CoB (Cmcm), (111) surface, slab: large by r2SCAN meta-GGA -> H₂O adsorption energy (r2SCAN) -0.58 eV, H₂O adsorption energy minus NH₃ adsorption energy with the r2SCAN meta-GGA functional 0.49 eV
Ni13Ir8B8 (Fm-3m), (111) surface, slab: large by r2SCAN meta-GGA -> H₂O adsorption energy (r2SCAN) -0.61 eV, NH₃ adsorption energy (r2SCAN) -1.03 eV, H₂O adsorption energy minus NH₃ adsorption energy with the r2SCAN meta-GGA functional 0.42 eV